Simulation summary

GaAl3P3Bi (space group Cm, No. 8) by SevenNet-l3i5 (machine-learned potential) => V/N 23.4 Å^3/atom
Ba2CaB2Se2S4 (space group P-1, No. 2) by PET-OMAD-S (machine-learned potential) => V/N 24.4 Å^3/atom